Formula & Space group & System & Theory & Lattice parameter a [angstrom] & c-axis length [angstrom] & D_calc [g cm⁻³] & Average nearest-neighbor distance ⟨dNN⟩ [angstrom] & Shortest C nearest-neighbour distance [angstrom] & Distance from C to its farthest first-shell neighbor [angstrom] \\
\hline
HfNbCN & R3m & under biaxial strain of +4.5% in the (0001) plane & PBEsol & 3.306 & 15.06 & 10.39 & 2.273 & 2.254 & 2.291 \\